Computed values

InBi6Y17O36 (P1) was studied in r2SCANh, where its calculated Eg^SOC equals 3.33 eV, its ρ equals 6.22 g cm⁻³ and its formation energy with respect to competing phases equals 105 meV per atom.

Within HSEsol, Zn24Hg7PbSe32 (Cm) is found to have a calculated Eg^SOC of 1.25 eV, a ρ of 6.19 g cm⁻³ and a formation energy with respect to competing phases of 24 meV per atom.

GaAl7Si16O48 (P1) was studied in HSE06, where its calculated Eg^SOC equals 5.58 eV.

Na24Er7InBr48 (P-1) was studied in HSE06 (remark: 4f levels left out), where its calculated Eg^SOC equals 4.08 eV.

Ba3P2 (I-42d) was studied in HSE06, where its calculated Eg^SOC equals 0.75 eV, its ρ equals 4.42 g cm⁻³ and its formation energy with respect to competing phases equals -29 meV per atom.

Within HSE06, Ti7GeO16 (Pc) is found to have a calculated Eg^SOC of 3.86 eV.

BiAl7In24P32 (P-43m) was studied in r2SCANh, where its calculated Eg^SOC equals 1.28 eV, its ρ equals 4.38 g cm⁻³ and its formation energy with respect to competing phases equals 32 meV per atom.

TlLa7Nb24O72 (Cm) was studied in HSE06, where its calculated Eg^SOC equals 3.22 eV.

Within HSE06, PdSi64 (P-43m) is found to have a calculated Eg^SOC of 1.10 eV.

PbZn16Ge8Si7N32 (P1) was studied in r2SCANh, where its calculated Eg^SOC equals 3.34 eV, its ρ equals 5.86 g cm⁻³ and its formation energy with respect to competing phases equals 46 meV per atom.

Within r2SCANh, CaZn15Ta8N24 (P1) is found to have a calculated Eg^SOC of 3.45 eV, a ρ of 7.59 g cm⁻³ and a formation energy with respect to competing phases of 13 meV per atom.

La8InAl7O24 (Pm-3m) was studied in HSE06, where its calculated Eg^SOC equals 4.70 eV, its ρ equals 6.69 g cm⁻³ and its formation energy with respect to competing phases equals 52 meV per atom.

Within HSE06, TiZr3Sr4O12 (P-1) is found to have a calculated Eg^SOC of 4.26 eV, a ρ of 5.39 g cm⁻³ and a formation energy with respect to competing phases of 14 meV per atom.

Within HSEsol, CaBa7As16S32 (P1) is found to have a calculated Eg^SOC of 2.69 eV, a ρ of 3.68 g cm⁻³ and a formation energy with respect to competing phases of 59 meV per atom.

Within r2SCANh, Mg15PbSe8S8 (Fmm2) is found to have a calculated Eg^SOC of 2.66 eV, a ρ of 3.03 g cm⁻³ and a formation energy with respect to competing phases of 59 meV per atom.

Within r2SCANh, Zn16Ag7TlB8O32 (I-42m) is found to have a calculated Eg^SOC of 1.78 eV, a ρ of 6.49 g cm⁻³ and a formation energy with respect to competing phases of 71 meV per atom.

K16Na16PbO3(TeO3)15 (P3) was studied in HSE06, where its calculated Eg^SOC equals 3.55 eV.

MoW15Sc16N48 (R3) was studied in r2SCANh, where its calculated Eg^SOC equals 2.33 eV, its ρ equals 7.66 g cm⁻³ and its formation energy with respect to competing phases equals 67 meV per atom.

CaSn7S8C8N8F8 (Cm) was studied in r2SCAN+rVV10, where its calculated Eg^SOC equals 2.94 eV.

Within HSE06, Ga7AlO12 (P-1) is found to have a calculated Eg^SOC of 4.38 eV.

Within HSE06, Pb7GeO16 (Immm) is found to have a calculated Eg^SOC of 0.20 eV.

Al6GaIn17O36 (P1) was studied in HSE06, where its calculated Eg^SOC equals 3.36 eV.

Al31SbN32 (P-43m) was studied in HSE06, where its calculated Eg^SOC equals 0.78 eV.

N8S15TeAs8F48 (Cm) was studied in HSE06, where its calculated Eg^SOC equals 1.92 eV.